DFT results

compound & space group & system & theory & remark & result \\
\hline
Cr2IrO8Sb & Cmmm, no. 65 & uniaxial ε_[001] = +1.5%, ε⊥ = 0 & DFT-r2SCAN & doubtful & average nearest-neighbor distance 1.962 Å; shortest Cr–X distance (X in the first shell) 1.963 Å; maximum distance from Cr to its first-shell neighbors 1.996 Å \\
MoS$_2$ & #166 & on the lattice of NbS2 & r2SCAN+D3(BJ) & - & average nearest-neighbor distance 2.442 Å; mean Mo-site bond distance (CN = 6) 2.442 Å \\
AuHf$_3$ & #123 & - & DFT-r2SCAN & doubtful & average nearest-neighbor distance 2.994 Å; cell parameter along the c axis 8.120 Å \\
C20H18 & C2 & +3.6% biaxial strain in the (001) plane, other dimensions held & HSE06+D3 & - & average nearest-neighbor distance 1.117 Å; shortest C–X distance (X in the first shell) 1.083 Å; maximum distance from C to its first-shell neighbors 1.508 Å \\
K2MnGeF6 & R-3 & spins 120° spiral & DFT-PBEsol & - & average nearest-neighbor distance 2.225 Å \\
MnK$_2$Br$_4$ & #139 & on the lattice of Rb2MnBr4 & DFT-HSE06 & - & average nearest-neighbor distance 2.915 Å; mean K-site bond distance (CN = 9) 3.684 Å \\
Pb2Zn2SeTe3 & Pmm2 & on the lattice of Pb2Cd2SeTe3 & DFT-r2SCAN & - & average nearest-neighbor distance 2.886 Å; mean Zn-site bond distance (CN = 6) 3.006 Å \\
Ti$_4$C$_2$AsSe & #187 & on the lattice of Hf4C2AsSe & DFT-r2SCAN & - & average nearest-neighbor distance 2.405 Å; mean Ti-site bond distance (CN = 3) 2.283 Å \\
BiAu$_4$In$_2$Sb & #38 & +1.6% uniaxial strain along [010], other dimensions held & DFT-r2SCAN & - & average nearest-neighbor distance 2.836 Å; shortest In–X distance (X in the first shell) 2.845 Å; maximum distance from In to its first-shell neighbors 3.246 Å \\
W$_5$Ge$_3$ & #140 & +3% shear strain between [100] and [001] & DFT-r2SCAN & - & average nearest-neighbor distance 2.562 Å; shortest Ge–X distance (X in the first shell) 2.510 Å; maximum distance from Ge to its first-shell neighbors 2.870 Å \\
Cu$_3$AsS$_4$ & #215 & +2% biaxial strain in the (111) plane, other dimensions held & DFT-r2SCAN & - & average nearest-neighbor distance 2.295 Å; shortest S–X distance (X in the first shell) 2.292 Å; maximum distance from S to its first-shell neighbors 2.336 Å \\
RuNb$_7$ & #229 & +4.5% uniaxial strain along [001], other dimensions held & DFT-r2SCAN & - & average nearest-neighbor distance 2.863 Å; shortest Ru–X distance (X in the first shell) 2.863 Å; maximum distance from Ru to its first-shell neighbors 2.863 Å \\
VAgCd2 & P4/mmm & on the lattice of VCuCd2 & DFT-r2SCAN & - & average nearest-neighbor distance 2.888 Å; mean Ag-site bond distance (CN = 12) 2.900 Å \\
Cu$_2$BiLaO$_4$ & #164 & on the lattice of LaYCu2O4 & DFT-HSE06 & - & average nearest-neighbor distance 1.940 Å; mean Bi-site bond distance (CN = 6) 2.367 Å \\
CsHgGaF6 & P312 & +3% shear strain between [11-20] and [1-100] & DFT-HSE06 & - & average nearest-neighbor distance 2.076 Å; shortest Cs–X distance (X in the first shell) 2.996 Å; maximum distance from Cs to its first-shell neighbors 3.049 Å \\
GeW$_4$Se$_{10}$ & #164 & on the lattice of HfW4Se10 & r2SCAN+rVV10 & - & average nearest-neighbor distance 2.549 Å; mean Ge-site bond distance (CN = 6) 2.505 Å \\
RhNb$_2$Ta$_3$ & #123 & +1.5% biaxial strain in the (001) plane, other dimensions held & DFT-r2SCAN & - & average nearest-neighbor distance 2.841 Å; shortest Nb–X distance (X in the first shell) 2.857 Å; maximum distance from Nb to its first-shell neighbors 3.317 Å \\
Ni$_2$YB$_2$C & #139 & +1.5% shear strain between [001] and [100] & DFT-r2SCAN & - & average nearest-neighbor distance 1.853 Å; shortest Ni–X distance (X in the first shell) 2.072 Å; maximum distance from Ni to its first-shell neighbors 2.084 Å \\
Hg$_5$MgSeTe$_5$ & #156 & -2.25% uniaxial strain along [1-100], other dimensions held & DFT-r2SCAN & - & average nearest-neighbor distance 2.774 Å; shortest Mg–X distance (X in the first shell) 2.662 Å; maximum distance from Mg to its first-shell neighbors 2.796 Å \\
Ir$_3$Fe & #221 & +1.6% uniaxial strain along [001], other dimensions held & DFT-PBEsol & - & average nearest-neighbor distance 2.665 Å; shortest Fe–X distance (X in the first shell) 2.665 Å; maximum distance from Fe to its first-shell neighbors 2.686 Å \\
GeSn$_{11}$ & #157 & +1.5% shear strain between [0001] and [1-100] & DFT-r2SCAN & - & average nearest-neighbor distance 2.762 Å; shortest Ge–X distance (X in the first shell) 2.670 Å; maximum distance from Ge to its first-shell neighbors 2.680 Å \\
Pt$_3$Co$_3$Mo$_4$ & #156 & on the lattice of Mo4Co3Ni3 & DFT-r2SCAN & - & average nearest-neighbor distance 2.548 Å; mean Pt-site bond distance (CN = 12) 2.626 Å \\
AuAl8 & I4/mmm & +1.5% biaxial strain in the (100) plane, other dimensions held & DFT-r2SCAN & - & average nearest-neighbor distance 2.826 Å; shortest Al–X distance (X in the first shell) 2.821 Å; maximum distance from Al to its first-shell neighbors 2.879 Å \\
B$_2$NSb & - & isolated sheet, +2.25% biaxial strain in its plane & DFT-r2SCAN & - & average nearest-neighbor distance 1.663 Å; thickness d from the bottommost to the topmost atom 2.664 Å; shortest N–X distance (X in the first shell) 1.473 Å; maximum distance from N to its first-shell neighbors 1.484 Å \\